DFT results

crystal & theory & remark & result \\
\hline
tetragonal Ti5Si4(001)/cubic TiC(100) interface & r2SCAN+rVV10 & - & work of separation W_sep 3.03 J m-2; minimum distance across the interface d_min 1.85 Å; interfacial contact potential -0.558 eV \\
Fddd Ag2SO4(011) on Fd-3m ZnAl2O4(110) & r2SCAN+rVV10 & - & work of separation W_sep 1.50 J m-2; minimum distance across the interface d_min 1.89 Å; interface dipole -1.02 eV \\
cubic Au(100)/cubic NbO(100) interface & r2SCAN+rVV10 & - & work of separation W_sep 3.65 J m-2; minimum distance across the interface d_min 2.67 Å; interfacial contact potential 1.86 eV \\
cubic Ag(100)/monoclinic Y2Si2O7(110) interface & r2SCAN+rVV10 & this method failed a lab check: work of separation & work of separation W_sep 0.737 J m-2 \\
tetragonal Zr3GeO8(001)/tetragonal HfGeO4(001) interface & r2SCAN+rVV10 & - & work of separation W_sep 2.91 J m-2; minimum distance across the interface d_min 2.17 Å; interface dipole 0.222 eV \\
monoclinic Nb6C5(11-1)/cubic LaAlO3(110) interface & r2SCAN+rVV10 & this method failed a lab check: work of separation & work of separation W_sep 2.14 J m-2 \\
Pnnm CuSe2(101) on P4/mmm FePt(001) & r2SCAN+rVV10 & - & work of separation W_sep 2.92 J m-2; minimum distance across the interface d_min 2.37 Å; interfacial contact potential 0.599 eV \\
rhombohedral Bi3Se4(0001)/hexagonal YSi2(10-11) interface & r2SCAN+rVV10 & - & work of separation W_sep 0.839 J m-2; minimum distance across the interface d_min 2.74 Å; interfacial contact potential 0.551 eV \\
rhombohedral IrF3(10-14)/cubic SrF2(110) interface & r2SCAN+rVV10 & - & work of separation W_sep 1.81 J m-2; minimum distance across the interface d_min 1.99 Å; interface dipole 2.79 eV \\
Fddd TiGe2(001) on P63/mmc Ru(0001), fit 4 & r2SCAN+rVV10 & - & work of separation W_sep 4.28 J m-2; minimum distance across the interface d_min 2.43 Å; interfacial contact potential -0.774 eV \\
cubic SrTe(100)/GaSe(0001) [P-6m2] interface & r2SCAN+rVV10 & - & work of separation W_sep 0.249 J m-2; minimum distance across the interface d_min 3.81 Å; interface dipole -0.0101 eV \\
cubic Si(110)/cubic RuSi(110) interface & r2SCAN+rVV10 & - & work of separation W_sep 3.18 J m-2; minimum distance across the interface d_min 2.37 Å; interface dipole -0.225 eV \\